Calculated properties

gaseous V(acac)2O (from the crystal with space group P-1, 2 formula units per primitive cell) was studied in rev-vdW-DF2, where its dipole moment equals 3.39 D, its smallest harmonic vibrational wavenumber ν̃_min equals 27 1/cm and its V-O bond length (avg.) equals 1.909 Å. gaseous CCl3F3Si (SMILES FC(F)(F)[Si](Cl)(Cl)Cl) (from the crystal with space group C2/m, 2 formula units per primitive cell) was studied in rev-vdW-DF2, where its dipole moment equals 1.40 D, its smallest harmonic vibrational wavenumber ν̃_min equals 40 1/cm, its Si-Cl bond length (avg.) equals 2.028 Å and its Si-C bond length (avg.) equals 1.935 Å. the carbon–cadmium neutral-atom pair in isolation (most stable electronic state found, plus sign indicates excess positive charge on the Cd side) was studied in scalar-relativistic r2SCAN, where its μ(R = 1.6 Å) equals 2.30 D, its μ(R = 1.8 Å) equals 2.57 D and its μ(R = 2 Å) equals 2.79 D. gaseous Mo(SiH3)Cp(CO)3 was studied in ωB97X-D3(BJ), where its dipole moment equals 4.25 D. gaseous CBr2I (name: dibromoiodomethyl radical) was studied in ωB97M-V without VV10//ωB97X-D3(BJ), where its dipole moment equals 0.34 D. Within scalar-relativistic r2SCAN, an isolated pair of neutral He and Be atoms (lowest electronic state found, positive if the Be end is positive) is found to have a μ(R = 0.05 Å) of 0.01 D, a μ(R = 0.07 Å) of 0.03 D, a μ(R = 0.1 Å) of 0.13 D, a μ(R = 0.125 Å) of 0.38 D, a μ(R = 0.15 Å) of -0.49 D and a μ(R = 0.2 Å) of -0.85 D. gaseous MoCl5(NHMe2) (name: pentachloro(dimethylamine)molybdenum) was studied in ωB97M-V without VV10//ωB97X-D3(BJ), where its dipole moment equals 3.79 D. Within scalar-relativistic r2SCAN, the phosphorus–yttrium neutral-atom pair in isolation (most stable electronic state found, plus sign indicates excess positive charge on the Y side) is found to have a μ(R = 1.8 Å) of 3.92 D, a μ(R = 2 Å) of 5.88 D and a μ(R = 2.2 Å) of 6.95 D. Within ωB97X-D3(BJ), gaseous Nb((CH3)3CN)(N(CH3)2)2(SiH3) is found to have a dipole moment of 3.60 D. Within ωB97X-D3(BJ), gaseous MoO2(OSi(OH)(OSiH3)2)Br is found to have a dipole moment of 1.95 D. gaseous W(CO)2(NO) (name: dicarbonyl(nitrosyl)tungsten) was studied in ωB97M-V without VV10//ωB97X-D3(BJ), where its dipole moment equals 5.26 D. Within scalar-relativistic r2SCAN, an isolated pair of neutral He and Sc atoms (lowest electronic state found, positive if the Sc end is positive) is found to have a μ(R = 0.25 Å) of 0.25 D, a μ(R = 0.3 Å) of 0.21 D, a μ(R = 0.35 Å) of 0.25 D, a μ(R = 0.4 Å) of 0.39 D, a μ(R = 0.45 Å) of 0.59 D and a μ(R = 0.5 Å) of 0.84 D. Within scalar-relativistic r2SCAN, an isolated pair of neutral N and Zn atoms (lowest electronic state found, positive if the Zn end is positive) is found to have a μ(R = 0.125 Å) of -1.07 D, a μ(R = 0.15 Å) of -0.59 D, a μ(R = 0.2 Å) of -0.11 D, a μ(R = 0.25 Å) of 0.46 D, a μ(R = 0.3 Å) of 1.21 D and a μ(R = 0.35 Å) of 2.11 D. Within ωB97X-D3(BJ), gaseous TaF4I is found to have a dipole moment of 1.41 D. Within ωB97M-V without VV10//ωB97X-D3(BJ), gaseous Sb(NMe2)3 (name: tris(dimethylamido)antimony) is found to have a dipole moment of 0.31 D. Within PBE0-D3(BJ), gaseous GeCl3(NHMe) is found to have a dipole moment of 2.60 D, a HOMO eigenvalue of -7.83 eV, a calculated E_LUMO − E_HOMO of 6.26 eV, an E_ZPVE of 154.6 kJ/mol, a standard molar entropy at 298 K of 407 J/(mol K) and a harmonic vibrational frequency of the most intense IR band of 520 1/cm.